Computed values

Formula, Case, Method, Remark, Result
amorphous InGaZnO_x (In/Ga/Zn molar ratio 1/1/2), "O atom (bonded to 1 In, 1 Ga and 1 Zn; 3.01 Å from the defect) at an O vacancy (charge 0; the missing O was bonded to 2 In and 2 Zn; nearest metals Zn at 1.7 Å, In at 2.2 Å, In at 2.6 Å, Zn at 3.0 Å and Ga at 3.1 Å)", LAK on r2SCAN geometries, such values missed their lab check; a learned potential made the glass, quadrupole coupling C_Q of ¹⁷O 6.68 MHz
antipolar orthorhombic (Pbca) Hf0.5Zr0.5O2 with Ce on 6.25% of the cation sites, "clamped to the polar phase's (001) plane at -3% biaxial strain, in its own lowest orientation, one quasi-random Hf15Zr15Ce2O64 cell", r2SCAN+rVV10, -, volume per cation site 33.33 Å³; mean in-plane stress (positive if tensile) -3.8 GPa
single layer of NbOI2-type NbOCl2, "at +4% biaxial strain, relaxed from a polar start", DFT-LDA, not checked against measurements, 2D stress along the metal-oxygen chain axis (positive if tensile) 3.95 N/m; 2D stress along the halogen-bridged axis (positive if tensile) 2.81 N/m
transition state of the gas-phase ligand exchange Ta((CH3)3CN)(N(CH3)2)3 + AlH3 → TaH((CH3)3CN)(N(CH3)2)2 + AlH2(N(CH3)2), "singlet path, step 2 of 2", ωB97X-D3(BJ), -, Al-N distance (bond that the reaction forms) 1.93 Å; Al-N Mayer bond order (bond that the reaction forms) 0.69
a free-standing (100) film of 8 cation layers cut from θ (C2/m) Al2O3, "indexed on a 11.8 × 2.9 × 5.6 Å cell, bare", r2SCAN+rVV10, the same calculation in HSE06 missed its lab check; the k-mesh can miss a band edge, "ionisation energy (from the bulk band edge, mean of both faces) 7.03 eV"
amorphous InGaZnO_x (In/Ga/Zn molar ratio 2/2/1), "In atom (bonded to 5 O; 2.60 Å from the defect) at interstitial H (charge +1; as a hydroxyl; nearest metals In at 2.4 Å, In at 2.6 Å, Ga at 2.7 Å, In at 3.1 Å and In at 3.3 Å)", LAK on r2SCAN geometries, "such values missed their lab check, which had only other elements; a learned potential made the glass; includes a lasting rearrangement of the glass", quadrupole coupling C_Q of ¹¹⁵In 219 MHz
gaseous HfF2⁺, "doublet, cation of: hafnium difluoride", ωB97X-D3(BJ), -, zero-point energy 0.103 eV
Rh thermal ALD on Rh(111) with Rh(C2H4)2(acac) as precursor and (CH3)2NNH2 as co-reactant, "doses: 10 Pa for 2 s then 100 Pa for 10 s, with 5 s purges, acac: acetylacetonate", a mean-field microkinetic model on rev-vdW-DF2 (worse than guessing on published processes), "this model missed its lab check; the model has no sink for the precursor's carbon, so any that stays limits growth; no growth of Rh, with solid C favoured; that may be false, as this functional puts deposition too far uphill", net Rh growth per cycle (100 °C) 0.00 atoms/nm²
"a-InGaZnO4, surface OH number density = 6.9 per nm²", "etch step *Zn + *OH + HBr(g) → *Zn-Br + H2O(g) (HBr turning OH into H2O, with its Br going to Zn), 1.16 nm² cell", ωB97M-V//r2SCAN+rVV10, "not checked against measurements; no saddle was found; one patch of a glass that a learned potential made; the surface is metastable, as it has a lower form", "overall barrier (largest rise from any state to a later one, desorption included) 0.24 eV"
α-cristobalite SiO2 (101) with silanol number αOH = 4.9 nm⁻² (single silanols), "Si atom (in C2H8NOSi; bonded to H, O and N, and to O of the surface) of the adsorbed product of the step O-SiH(NMe2)2* + H2O → O-SiH(NMe2)(OH)* + HNMe2 (earlier: SiH(NMe2)3 binds at O-H and loses NMe2 as HNMe2), coverage 0.61 per nm²", HSE06 ΔSCF on r2SCAN+rVV10 geometries, "its lab check passed, but had no case like this; the product may have lower forms", "core-level Si 2p3/2 binding energy (from the vacuum level of the adsorbate-free surface, calibrated to one measured line) 107.62 eV; core-level Si 2p3/2 binding-energy shift (relative to the substrate's own line) -1.07 eV"
"O_i defect in amorphous In-Ga-Zn oxide, cation ratio In:Ga:Zn = 2:3:1", "at a site where it rests at charge 0 as a peroxide ion, with O bonded to Ga at 1.93 Å, In at 2.18 Å, In at 2.41 Å, and O bonded to Ga at 2.04 Å, Ga at 2.25 Å, Fermi level at the conduction band minimum, against ½O2", DD-PBE0, "a learned potential made the glass; not checked against measurements, and a related check on crystals missed; a single hole may be bound too weakly; one site in one model", formation energy (charge -1) -0.28 eV
Al adatom on Al-terminated D513 Cu2Al3(0001), ideal cut, DFT (r2SCAN), "not checked against measurements; another, rearranged cut of this plane is lower; this ideal face wouldn't be stable in equilibrium", "effective formation energy (against the bulk, stoichiometric crystal at 300 °C) -0.05 eV"
"NH3(ads) on CoSi2(110), mixed Co–Si termination", 1.21 nm² cell, RPBE//rev-vdW-DF2, "not checked against measurements; at best metastable in rev-vdW-DF2; a forced packing, past saturation; the program warned about an electronic state", mean adsorption energy per adsorbate (negative if bound) (7.4 per nm²) 0.32 eV
CH3CNCH3(ads) → CH3CNCH2(ads) + H(ads) on Al-terminated θ-phase CuAl2(001), -, r2SCAN+rVV10//rev-vdW-DF2, not checked against measurements, reaction energy (each species adsorbed separately) 0.32 eV
second intermediate in the aqueous cleavage of the Si-N bond of Si(OH)3-N(SiH3)2 (a cluster model of silicon nitride) by two HF, "3 further explicit waters, etchant at 1 mol/L, its parts already together, associative path; at this point: adduct", ωB97M-V/SMD//B3LYP-D4, -, Si-N Wiberg bond order (bond to the leaving group) 0.70; intrinsic atomic orbital charge on the central Si 1.88 e; intrinsic atomic orbital charge on the leaving N -1.34 e; Si-F Wiberg bond order (new bond) 0.49
O vacancy near the interface of monoclinic HfO2(001) on amorphous SiO2, "1.7 Å into the monoclinic HfO2 from interface 2, at a site bonded to 3 Hf", TASK, one site in one model; not converged with the cell's size; the same calculation in HSE06 missed its lab check, effective correlation energy U (charge +1) 0.24 eV